Relaxed structures from a DFT study of interstitial H in amorphous InGaZnO4 of low density (5.53 g/cm³)

They can include metastable forms and reference structures, such as a clean host or a free molecule. Learned potentials proposed many of the starting structures, and made any amorphous part.

A periodic cell (Ga24HIn24O96Zn24, charge +1), relaxed in r2SCAN:
169
Lattice="13.0894 0 0 0 13.0894 0 0 0 13.0894" pbc="T T T"
In 1.116 0.267 0.056
Ga 4.022 0.816 0.142
O 7.665 2.236 0.096
Ga 9.438 2.46 0.063
Zn 3.662 4.099 0.204
O 9.794 6.914 0.237
O 8.011 9.528 0.153
O 9.68 4.307 0.283
In 9.74 10.783 0.336
O 11.618 11.987 0.307
In 13.017 10.291 0.507
O 4.688 2.44 0.695
O 1.819 3.574 0.7
Zn 11.51 7.579 0.809
O 13.042 6.198 0.95
O 4.28 10.458 0.856
O 5.355 7.981 1.025
Zn 5.792 11.68 1.073
Ga 6.423 2.096 1.335
O 1.501 8.927 1.312
O 2.935 0.032 1.434
Zn 2.589 11.03 1.435
O 10.403 1.817 1.488
O 11.256 9.461 1.487
O 0.117 1.139 1.62
Zn 7.246 8.612 1.603
O 4.192 5.254 1.932
In 9.299 5.7 1.947
O 9.294 12.053 1.968
O 6.176 0.359 2.07
Ga 1.091 2.623 2.117
Ga 5.583 6.454 2.061
O 7.428 6.645 2.112
O 0.789 11.462 2.055
In 11.25 -0.001 2.154
O 6.573 10.448 2.421
Zn 4.705 9.312 2.455
O 12.741 3.69 2.677
Ga 11.053 2.896 2.819
O 6.104 3.172 2.844
Zn 4.098 3.451 2.897
O 11.023 6.844 2.924
In 12.916 5.731 2.989
Ga 8.092 11.294 3.09
Zn 1.639 8.665 3.22
O 2.503 2.347 3.262
O 9.886 4.205 3.333
Zn 2.742 0.429 3.38
O 3.116 9.921 3.369
In 11.158 9.677 3.542
O 4.875 7.405 3.64
O 9.042 9.815 3.623
Zn 3.296 6.147 3.738
O 1.499 6.78 3.693
Ga 5.907 0.181 3.832
Ga 0.369 11.455 3.8
O 11.637 11.731 3.786
O 11.317 1.413 3.92
O 0.27 9.643 4.402
O 4.289 12.725 4.4
O 7.413 12.347 4.525
Ga 6.627 3.223 4.57
O 3.718 4.416 4.627
O 1.651 12.359 4.698
Ga 10.958 6.765 4.834
O 8.288 2.494 5.009
O 7.463 7.778 5.015
O 12.423 5.689 5.119
In 3.497 10.863 5.146
O 5.896 1.58 5.187
Ga 5.674 8.116 5.169
Ga 8.824 8.939 5.229
O 10.672 8.537 5.279
O 9.426 6.049 5.446
O 5.366 9.896 5.449
In 9.504 4.05 5.505
O 6.405 4.772 5.459
Ga 11.453 1.326 5.706
Zn 1.175 6.351 5.814
Zn 2.62 3.4 5.905
H 10.034 12.377 5.965
In 7.867 0.794 6.057
Ga 4.625 5.343 6.051
O 3.093 6.595 6.068
Zn 6.764 10.946 6.187
O 9.94 0.18 6.339
O 11.015 3.005 6.334
Ga 0.706 9.6 6.286
O 2.634 1.6 6.387
In 7.58 6.233 6.548
In 4.476 0.765 6.553
O 2.523 9.609 6.569
O 8.416 10.107 6.554
O 5.532 6.944 6.658
O 0.274 7.888 6.748
In 1.372 12.986 6.739
O 12.797 1.095 6.855
O 1.28 4.528 6.938
O 13.031 11.139 6.999
O 3.404 12.1 6.958
O 6.415 12.677 7.071
In 12.437 4.058 7.345
O 4.155 4.153 7.355
O 8.604 4.511 7.559
Zn 3.751 7.623 7.566
O 11.555 5.84 8.048
O 8.498 7.347 8.03
Ga 12.2 7.56 8.061
Zn 8.911 9.221 8.24
O 8.033 1.382 8.373
In 3.377 10.653 8.417
Zn 9.527 0.172 8.547
Zn 2.545 4.695 8.464
O 11.047 8.947 8.533
O 4.707 9.081 8.478
In 11.564 11.102 8.499
O 4.973 1.366 8.643
Ga 6.494 0.341 8.808
O 9.415 11.276 8.758
O 1.398 0.14 8.912
In 9.639 5.896 8.906
Zn 12.833 1.2 8.987
Zn 4.879 3.398 9.007
Zn 8.079 3.365 9.058
O 11.257 0.077 9.238
O 12.282 3.034 9.194
O 2.832 6.555 9.191
O 1.715 10.012 9.418
O 3.028 3.236 9.673
O 0.016 7.497 9.729
O 6.458 4.054 9.835
In 2.999 1.187 9.871
Zn 1.872 8.21 9.885
Ga 5.802 8.723 9.914
O 7.638 9.11 10.012
O 3.645 12.132 10.012
O 6.628 12.145 10.056
O 9.595 4.222 10.293
O 5.37 7.003 10.4
O 12.244 10.859 10.46
In 1.129 11.691 10.525
Zn 13.08 5.834 10.609
In 8.389 11.023 10.585
Ga 11.206 3.277 10.662
O 10.228 6.898 10.706
In 11.588 8.789 10.696
Ga 6.211 5.443 11.023
Ga 3.507 6.34 10.97
Ga 5.082 11.734 11.088
O 5.269 9.92 11.235
O 0.095 0.423 11.287
O 9.923 9.663 11.519
In 11.194 12.937 11.454
O 12.093 4.596 11.625
O 10.498 1.924 11.675
O 1.658 5.764 11.705
O 7.794 6.079 11.688
O 2.971 8.027 11.692
In 8.555 8.07 11.82
O 2.754 1.055 11.939
O 4.543 5.089 11.88
Ga 9.637 5.477 11.94
O 9.255 12.294 11.911
O 12.691 8.483 12.428
O 1.472 11.326 12.552
O 5.327 12.746 12.585
Zn 4.37 8.991 12.694
Zn 0.451 4.547 12.938
In 1.383 7.442 13.02

A periodic cell (Ga24HIn24O96Zn24, charge +1), relaxed in HSE06:
169
Lattice="13.0894 0 0 0 13.0894 0 0 0 13.0894" pbc="T T T"
In 1.117 0.265 0.042
Ga 4.015 0.811 0.125
O 7.671 2.223 0.13
Ga 9.435 2.459 0.071
Zn 3.689 4.097 0.213
O 9.788 6.899 0.225
O 8.043 9.502 0.158
O 9.659 4.306 0.267
In 9.732 10.785 0.328
O 11.599 11.981 0.306
In 12.998 10.298 0.522
O 4.698 2.425 0.669
O 1.833 3.576 0.692
Zn 11.492 7.576 0.829
O 4.272 10.458 0.863
O 13.06 6.212 0.955
O 5.357 7.985 1.048
Zn 5.775 11.686 1.076
Ga 6.411 2.081 1.344
O 1.481 8.943 1.312
O 2.931 0.028 1.417
Zn 2.572 11.027 1.415
O 10.42 1.823 1.484
O 11.251 9.466 1.508
O 0.123 1.145 1.589
Zn 7.245 8.603 1.596
O 4.213 5.247 1.943
In 9.291 5.676 1.929
O 9.3 12.047 1.96
In 11.248 0.006 2.14
O 6.168 0.35 2.082
Ga 1.095 2.624 2.097
Ga 5.589 6.456 2.076
O 7.432 6.622 2.105
O 0.779 11.467 2.057
O 6.581 10.45 2.41
Zn 4.703 9.325 2.461
O 12.75 3.698 2.661
Ga 11.067 2.901 2.814
O 6.085 3.135 2.867
Zn 4.088 3.461 2.927
O 11.01 6.785 2.884
In 12.934 5.732 2.982
Ga 8.084 11.311 3.079
O 2.5 2.339 3.241
Zn 1.624 8.68 3.222
O 9.871 4.182 3.322
Zn 2.741 0.425 3.37
O 3.116 9.919 3.383
In 11.138 9.729 3.545
O 9.036 9.855 3.648
O 1.51 6.788 3.68
O 4.887 7.392 3.655
Ga 5.901 0.178 3.843
Zn 3.302 6.153 3.754
Ga 0.37 11.465 3.801
O 11.642 11.757 3.775
O 11.336 1.419 3.91
O 0.254 9.664 4.406
O 4.285 12.718 4.4
O 7.414 12.357 4.519
Ga 6.62 3.213 4.585
O 3.703 4.419 4.65
O 1.642 12.368 4.705
Ga 10.947 6.755 4.786
O 8.276 2.499 5.039
O 7.469 7.761 5.016
O 12.437 5.73 5.085
In 3.5 10.859 5.149
O 5.896 1.567 5.202
Ga 5.683 8.105 5.178
O 10.661 8.524 5.221
Ga 8.82 8.933 5.219
O 9.441 6.029 5.449
O 5.364 9.883 5.45
In 9.516 4.038 5.495
O 6.397 4.758 5.474
Ga 11.473 1.341 5.692
Zn 1.175 6.372 5.82
H 10.056 12.412 5.941
Zn 2.617 3.411 5.957
In 7.865 0.786 6.052
Ga 4.623 5.344 6.06
O 3.1 6.602 6.087
Zn 6.763 10.932 6.2
O 9.944 0.206 6.32
O 11.069 3.038 6.285
Ga 0.691 9.617 6.286
O 2.646 1.596 6.393
In 7.592 6.215 6.537
In 4.477 0.757 6.557
O 2.5 9.653 6.567
O 8.397 10.061 6.565
O 5.547 6.934 6.66
In 1.382 12.991 6.74
O 0.27 7.908 6.762
O 12.796 1.071 6.851
O 1.264 4.536 6.972
O 13.007 11.137 7.014
O 3.408 12.103 6.955
O 6.431 12.67 7.067
In 12.434 4.061 7.381
O 4.147 4.171 7.372
O 8.628 4.501 7.553
Zn 3.785 7.59 7.607
O 8.483 7.306 8.037
O 11.568 5.842 8.069
Ga 12.203 7.565 8.071
Zn 8.903 9.181 8.24
O 8.038 1.377 8.363
In 3.378 10.663 8.412
Zn 9.537 0.174 8.531
Zn 2.548 4.694 8.491
O 11.035 8.934 8.537
O 4.706 9.095 8.485
In 11.546 11.089 8.499
O 4.991 1.36 8.624
O 9.417 11.28 8.735
Ga 6.506 0.337 8.797
O 1.401 0.127 8.919
In 9.649 5.887 8.901
Zn 12.82 1.177 8.979
Zn 4.878 3.379 9.008
Zn 8.072 3.371 9.05
O 12.249 3.009 9.19
O 2.834 6.562 9.215
O 11.25 0.06 9.256
O 1.754 10.03 9.452
O 3.029 3.199 9.665
O 0.01 7.515 9.74
O 6.454 4.066 9.828
In 3.003 1.163 9.865
Zn 1.867 8.223 9.911
Ga 5.805 8.737 9.917
O 7.642 9.115 10.009
O 3.702 12.149 9.974
O 6.662 12.159 10.057
O 9.598 4.23 10.295
O 5.364 7.022 10.405
O 12.242 10.831 10.434
In 1.091 11.682 10.526
Zn 13.071 5.854 10.625
In 8.411 11.02 10.557
Ga 11.203 3.28 10.673
O 10.222 6.892 10.699
In 11.581 8.787 10.7
Ga 6.202 5.458 11.008
Ga 3.504 6.362 10.992
Ga 5.111 11.743 11.072
O 5.286 9.931 11.238
O 0.077 0.401 11.291
O 9.919 9.662 11.507
In 11.18 12.954 11.463
O 12.121 4.577 11.616
O 10.488 1.928 11.679
O 1.65 5.802 11.712
O 7.781 6.096 11.676
O 2.969 8.036 11.719
In 8.567 8.07 11.813
O 2.746 1.03 11.923
O 4.543 5.103 11.874
Ga 9.605 5.479 11.93
O 9.262 12.274 11.895
O 12.67 8.497 12.438
O 1.438 11.327 12.548
O 5.32 12.743 12.578
Zn 4.388 9.001 12.697
Zn 0.474 4.566 12.94
In 1.363 7.471 13.022
